Simulation summary

Compound  Case  Functional  Remark  Preferred charge state [e]
an extra Mg atom in hydrogenated amorphous carbon (a-C:H) with 36% H  Fermi level at mid-gap  DD-PBE0 on r2SCAN geometries  not checked against measurements; the glass is a bond-switching model; no lower charge was tried  0.00